Relaxed structures from a DFT study of these cases:
- bulk polar (Pca21) Hf0.5Zr0.5O2; ordered alloy, stress-free
- bulk bcc W; stress-free
- a shorted capacitor of polar (Pca21) Hf0.5Zr0.5O2 (001) between W(110) electrodes; 8 cation planes thick, ordered alloy, bcc W strained to fit the film, single domain

They can include metastable forms, forms that only their symmetry keeps from distorting, and reference structures, such as a clean host or a free molecule. Many lattices were held, and may come from another functional. Learned potentials proposed many of the starting structures, and made any amorphous part.

A periodic stack of film and electrode (6 Ge, 21 Hf, 96 O, 55 W and 21 Zr atoms), relaxed in r2SCAN+rVV10 with its third lattice vector free:
199
Lattice="5.2453 0 0 0.0046 15.1053 0 1.4386 -5.9346 31.3669" pbc="T T T"
Hf 5.12 10.032 0.049
O 0.785 6.613 0.593
O 3.407 11.011 0.63
O 3.394 0.949 0.651
O 0.774 1.555 0.753
O 3.47 5.991 0.78
O 0.841 11.618 0.805
O 1.421 8.984 1.085
O 4.026 13.616 1.122
O 1.388 14.099 1.143
O 4.017 3.537 1.167
O 1.373 4.041 1.165
O 4.053 8.626 1.18
Zr 2.779 -0.035 2.429
Hf 0.169 7.605 2.423
Zr 2.762 10.029 2.437
Hf 0.171 2.618 2.458
Zr 2.794 4.928 2.488
Hf 0.17 12.718 2.457
O 1.921 6.653 3.146
O 4.551 0.941 3.186
O 1.929 1.646 3.188
O 4.557 5.971 3.227
O 4.532 11.018 3.165
O 1.908 11.697 3.211
O 3.864 3.592 3.732
O 1.214 3.987 3.728
O 3.825 8.651 3.693
O 1.178 9.003 3.661
O 3.844 13.685 3.69
O 1.21 14.068 3.704
Hf 5.072 -0.072 4.979
Zr 2.453 2.609 5.012
Hf 5.083 4.953 5.008
Zr 2.461 7.644 4.97
Hf 5.073 9.995 4.959
Zr 2.46 12.691 4.991
O 3.317 0.899 5.682
O 0.684 1.62 5.71
O 3.322 5.943 5.692
O 0.703 6.645 5.72
O 3.333 10.977 5.685
O 0.692 11.679 5.705
O 1.384 -1.049 6.241
O 4.041 8.625 6.24
O 1.397 9.02 6.225
O 4.037 13.659 6.237
O 4.029 3.592 6.266
O 1.386 3.987 6.261
Zr 2.785 -0.065 7.516
Hf 5.412 2.626 7.525
Zr 2.787 4.974 7.531
Hf 5.42 7.666 7.511
Zr 2.796 10.003 7.511
Hf 5.415 12.691 7.506
O 4.559 0.924 8.213
O 1.933 1.658 8.194
O 4.553 5.979 8.246
O 1.921 6.68 8.235
O 4.555 11.002 8.245
O 1.931 11.712 8.2
O 3.857 -1.44 8.761
O 1.213 -1.047 8.771
O 3.858 3.606 8.791
O 1.214 4.001 8.786
O 3.862 8.634 8.79
O 1.219 9.03 8.782
Hf 5.074 -0.074 10.028
Hf 5.081 4.965 10.05
Zr 2.47 12.679 10.038
Zr 2.448 2.615 10.051
Zr 2.461 7.654 10.063
Hf 5.084 9.989 10.051
O 3.297 0.884 10.686
O 0.664 1.643 10.717
O 3.333 5.953 10.77
O 0.7 6.648 10.804
O 3.335 10.969 10.76
O 0.706 11.68 10.756
O 4.034 -1.451 11.282
O 1.39 -1.051 11.292
O 4.026 3.602 11.32
O 1.383 3.999 11.309
O 4.048 8.624 11.345
O 1.403 9.019 11.331
Zr 2.789 -0.058 12.557
Hf 5.412 2.633 12.566
Zr 2.793 4.954 12.59
Hf 5.428 7.656 12.609
Zr 2.819 9.996 12.601
Hf 5.431 12.711 12.552
O 4.577 0.9 13.185
O 1.954 1.699 13.154
O 1.935 6.675 13.312
O 4.588 11.014 13.332
O 1.949 11.713 13.26
O 4.538 5.988 13.378
O 3.883 -1.445 13.773
O 1.22 -1.035 13.825
O 1.219 4.015 13.834
O 3.859 3.592 13.854
O 3.903 8.643 13.9
O 1.254 9.03 13.866
Zr 2.511 -2.395 15.056
Hf 5.029 -0.038 15.066
Zr 2.412 2.547 15.077
Hf 5.076 4.891 15.142
Zr 2.502 7.612 15.114
Hf 5.147 10.042 15.128
O 3.111 0.687 15.504
O 5.731 1.812 15.538
O 5.907 6.674 15.827
O 3.326 10.912 15.785
O 0.749 11.768 15.798
O 3.316 5.881 15.906
O 4.043 -1.544 16.263
O 1.349 -0.992 16.324
O 1.378 4.032 16.35
O 3.928 3.501 16.366
O 4.043 8.613 16.433
O 1.412 8.975 16.371
Ge 5.47 -2.212 17.223
Ge 2.8 4.686 17.289
Ge 5.517 7.803 17.275
Ge 2.769 0.008 17.426
Ge 5.407 2.324 17.451
Ge 3.121 10.028 17.478
O 4.627 0.604 17.579
O 1.947 1.672 17.676
O 4.942 10.541 17.98
O 3.131 -2.763 18.538
O 5.206 5.393 18.466
O 2.417 6.952 18.462
W 4.976 -2.815 19.575
W 3.367 5.446 19.627
W 2.177 -1.375 19.667
W 0.916 4.092 19.708
W 5.853 6.939 19.652
W 4.543 0.03 19.756
W 1.655 1.381 19.84
W 5.319 9.58 19.784
W 2.459 10.921 19.831
W 3.952 2.673 19.884
W 2.981 8.277 19.881
W 1.088 -3.443 21.923
W 3.479 -2.062 21.899
W 5.867 -0.712 21.908
W 2.521 3.438 21.946
W 4.935 4.817 21.917
W 2.044 6.151 21.933
W 4.413 7.509 21.935
W 3.979 10.325 21.924
W 3.009 0.653 21.951
W 5.387 2.039 21.952
W 1.551 8.888 21.975
W 2.515 -4.134 24.135
W 4.905 -2.757 24.124
W 2.058 -1.384 24.122
W 4.44 -0.019 24.142
W 3.963 2.737 24.142
W 6.342 4.1 24.148
W 3.013 8.229 24.136
W 1.577 1.349 24.154
W 3.481 5.483 24.166
W 5.865 6.847 24.163
W 5.381 9.594 24.151
W 3.932 -4.838 26.327
W 6.344 -3.446 26.31
W 3.472 -2.083 26.316
W 5.845 -0.695 26.352
W 2.994 0.681 26.363
W 5.382 2.011 26.393
W 2.517 3.39 26.351
W 4.905 4.771 26.355
W 2.058 6.187 26.373
W 4.436 7.537 26.384
W 1.56 8.908 26.395
W 4.868 -2.866 28.409
W 2.107 -1.352 28.416
W 3.57 5.428 28.422
W 6.405 4.12 28.48
W 5.348 9.682 28.479
W 2.433 -4.145 28.594
W 4.446 -0.115 28.614
W 1.478 1.216 28.628
W 3.905 2.592 28.577
W 5.856 6.752 28.634
W 2.979 8.32 28.579
O 2.814 4.06 29.845
O 5.65 2.795 29.944
O 4.816 8.285 29.951
O 2.129 -2.575 30.107
O 4.732 -1.689 30.134
O 2.031 7.451 30.199
Zr 3.851 -3.321 31.281
Hf 6.483 -1.012 31.274
Zr 3.991 1.605 31.337
Zr 3.879 6.739 31.264
Hf 6.518 9.124 31.311

A periodic stack of film and electrode (6 Ge, 21 Hf, 96 O, 55 W and 21 Zr atoms), relaxed in r2SCAN+rVV10 with its third lattice vector free:
199
Lattice="5.2453 0 0 0.0046 15.1053 0 -0.0656 -3.5839 31.5694" pbc="T T T"
Ge 4.727 5.361 0.037
Ge 2.121 7.227 0.008
O 3.211 1.208 0.717
O 0.585 1.377 0.713
O 3.345 11.322 0.737
O 0.734 11.358 0.807
O 0.844 6.173 0.947
O 3.493 6.447 0.938
O 4.395 9.09 1.094
O 1.746 3.519 1.199
O 4.348 4.05 1.204
O 1.731 8.538 1.158
O 1.772 13.592 1.21
O 4.402 14.142 1.195
Zr 2.739 -0.084 2.439
Hf 0.108 2.664 2.431
Zr 2.721 4.971 2.437
Hf 0.099 7.667 2.398
Zr 2.735 9.993 2.383
Hf 0.132 12.725 2.423
O 4.412 1.028 3.24
O 1.771 1.557 3.221
O 4.42 11.09 3.225
O 1.795 11.621 3.234
O 4.414 6.063 3.309
O 1.776 6.602 3.274
O 3.764 8.653 3.602
O 1.116 9.022 3.616
O 3.788 13.675 3.648
O 3.761 3.617 3.654
O 1.124 3.997 3.654
O 1.14 14.06 3.651
Hf 5.034 -0.046 4.945
Zr 2.413 2.582 4.946
Zr 2.424 7.62 4.944
Hf 5.041 10.026 4.92
Zr 2.423 12.646 4.948
Hf 5.034 4.995 4.968
O 3.287 0.918 5.701
O 0.66 1.59 5.735
O 3.302 5.973 5.744
O 3.305 10.995 5.708
O 0.668 11.657 5.727
O 0.686 6.616 5.768
O 4.01 3.601 6.211
O 1.375 3.961 6.209
O 4.03 8.643 6.19
O 1.379 9.006 6.195
O 4.018 13.674 6.203
O 1.371 14.034 6.198
Zr 2.737 -0.071 7.485
Hf 0.122 2.629 7.487
Zr 2.738 4.974 7.499
Hf 0.131 7.665 7.49
Zr 2.752 9.999 7.485
Hf 0.125 12.69 7.481
O 4.499 0.944 8.23
O 1.874 1.634 8.211
O 4.505 5.987 8.25
O 1.873 6.671 8.24
O 4.506 11.013 8.243
O 1.883 11.704 8.199
O 3.807 13.673 8.749
O 1.164 14.054 8.748
O 3.807 3.609 8.76
O 1.159 3.99 8.76
O 3.81 8.638 8.759
O 1.169 9.029 8.768
Hf 5.032 -0.077 10.003
Zr 2.414 2.613 10.015
Hf 5.035 4.973 10.021
Zr 2.414 7.653 10.037
Hf 5.031 9.989 10.025
Zr 2.419 12.669 10.012
O 3.277 0.903 10.724
O 0.646 1.612 10.744
O 3.274 5.939 10.732
O 3.275 10.964 10.735
O 0.645 11.687 10.732
O 0.652 6.655 10.775
O 1.347 -1.057 11.281
O 3.99 3.597 11.3
O 1.353 3.983 11.289
O 3.996 8.62 11.316
O 1.348 9.025 11.33
O 3.998 13.66 11.284
Zr 2.749 -0.077 12.53
Hf 0.13 2.623 12.525
Hf 0.133 12.679 12.529
Zr 2.749 4.981 12.553
Hf 0.149 7.663 12.573
Zr 2.771 10.007 12.575
O 1.885 1.645 13.221
O 4.553 5.928 13.237
O 1.924 6.714 13.247
O 4.56 10.957 13.239
O 1.921 11.753 13.195
O 4.515 0.926 13.253
O 3.816 -1.453 13.818
O 1.162 -1.033 13.823
O 1.183 3.985 13.819
O 3.827 3.579 13.852
O 3.854 8.605 13.866
O 1.21 9.05 13.909
Hf 5.02 4.927 15.042
Hf 4.99 -0.079 15.055
Zr 2.404 2.559 15.05
Zr 2.411 7.676 15.117
Hf 5.016 10.001 15.099
Zr 2.367 12.725 15.057
O 3.225 10.965 15.618
O 3.207 0.832 15.695
O 3.297 5.927 15.684
O 0.638 6.677 15.692
O 0.626 11.725 15.671
O 0.598 1.617 15.77
O 3.938 -1.488 16.383
O 1.234 -0.978 16.402
O 3.917 3.616 16.449
O 1.32 3.906 16.35
O 3.907 8.7 16.425
O 1.267 8.974 16.57
Hf 0.104 2.629 17.54
Hf -0.023 7.522 17.516
Zr 2.71 10.174 17.542
Zr 2.787 -0.246 17.644
Zr 2.662 4.975 17.577
Hf 0.138 12.711 17.565
O 2.089 12.107 17.927
O 0.72 5.684 18.047
O 4.705 10.84 17.963
O 4.094 1.197 18.128
O 3.3 6.851 18.082
O 1.462 1.281 18.515
W 0.679 5.386 20.036
W 4.849 10.841 20.003
W 2.08 12.321 20.004
W 3.15 6.818 20.089
W 4.41 -1.431 20.185
W 1.481 -0.092 20.181
W 4.028 1.347 20.159
W 1.261 2.682 20.17
W 3.595 4.042 20.229
W 0.217 8.187 20.342
W 2.546 9.518 20.317
W 0.632 -2.153 22.303
W 3.006 -0.756 22.338
W 3.503 11.611 22.335
W 0.166 0.625 22.36
W 2.551 1.981 22.382
W 4.971 3.374 22.371
W 2.101 4.74 22.357
W 4.485 6.089 22.379
W 1.613 7.429 22.382
W 3.989 8.853 22.392
W 1.128 10.27 22.367
W 4.452 -1.445 24.539
W 4.942 10.926 24.542
W 2.087 12.302 24.539
W 1.587 -0.075 24.558
W 3.99 1.312 24.578
W 1.139 2.669 24.584
W 3.524 4.023 24.579
W 0.665 5.4 24.58
W 3.053 6.783 24.582
W 0.178 8.165 24.567
W 2.552 9.535 24.551
W 0.634 -2.14 26.736
W 3.48 11.548 26.739
W 3.049 -0.72 26.752
W 0.169 0.624 26.786
W 2.529 1.974 26.845
W 4.922 3.334 26.844
W 2.054 4.709 26.806
W 4.457 6.092 26.771
W 1.605 7.511 26.762
W 4.022 8.891 26.773
W 1.126 10.222 26.766
W 2.084 -2.773 28.827
W 4.429 -1.541 28.796
W 3.029 6.83 28.802
W 0.713 5.465 28.923
W 1.575 -0.167 29.003
W 3.575 4.03 28.995
W 0.034 8.111 29.015
W 4.96 10.957 29.037
W 4.013 1.276 29.123
W 2.511 9.49 29.091
W 1.287 2.632 29.208
O 5.054 -0.235 30.162
O -0.048 4.112 30.22
O 2.444 5.516 30.156
O 4.343 9.458 30.232
O 1.504 10.974 30.168
O 2.249 1.223 30.295
Ge 4.546 -3.293 31.492
Ge 1.92 -1.293 31.486
Ge 4.661 6.803 31.464
Ge 2 8.76 31.52
